Within ωB97X-D3(BJ), the transition state of the gas-phase protolysis BBr(NH2)2 + NH3 → B(NH2)3 + HBr (singlet path) is found to have a r_H–Br (forming bond) of 2.25 angstrom and a Mayer's bond order for the nascent hydrogen-bromine bond of 0.15.

Within rev-vdW-DF2, the band of the rock of CH3 bonded to N (the 3rd highest in wavenumber of 3 such; 4 modes per cell) at the reacting site after the step O-SiMe3* + ZrCp(NMe2)3 → O-Zr(C5H5)(NMe2)2* + SiMe3(NMe2) (earlier: SiMe3(NMe2) binds at O-H and loses NMe2 as HNMe2) on α-cristobalite SiO₂(101) with a single-silanol density of 4.9 nm⁻² (simulation cell of 1.6 nm²) (remark: such values missed their lab check in r2SCAN+rVV10; the product may have lower forms) is found to have an intensity-weighted band center in the harmonic approximation of 1054 cm⁻¹.

Within r2SCAN molecular dynamics, the recoil ejection of SO3 from the surface of monolayer MoS₂ with 5.7 O per nm² added (kick along the outward normal to the group SO3 as a whole with ligands that it shared with its neighbours, which has 1 S-Mo, 1 S-O and 1 O-Mo bonds to the surface and whose S lies 1.18 Å below the highest atom, 1.40 nm² cell at 0 K, one trajectory after a recoil of 3.903 eV) (remark: may be off, as the trajectory didn't conserve energy well) is found to have a sphere-integrated magnetic moment on the SO₃ fragment after 19.75 fs of 0.00 μ_B, a sphere-integrated magnetic moment on the SO₃ fragment after 43.72 fs of 0.00 μ_B, a sphere-integrated magnetic moment on the SO₃ fragment after 79.5 fs of 0.00 μ_B, a sphere-integrated magnetic moment on the SO₃ fragment after 118.5 fs of 0.00 μ_B and a sphere-integrated magnetic moment on the SO₃ fragment after 160.49 fs of 0.00 μ_B.

Within LAK with a full core hole on r2SCAN geometries, an O atom (neighbours Ga at 1.80 Å (which has 4 O), Ga at 1.91 Å (6 O), Ga at 1.94 Å (6 O)) in amorphous indium-gallium oxide (1:5 In:Ga) (quenched structure 2, no defects, broadening of 1 eV, energy axis shifted so the ZnO peak matches experiment) (remark: not checked against measurements; a learned potential made the glass) is found to have a peak absorption cross section at the oxygen K edge (1st peak out of 2) of 1.02 Mb and a σ_abs at O K-edge peak 2 of 2 of 1.10 Mb.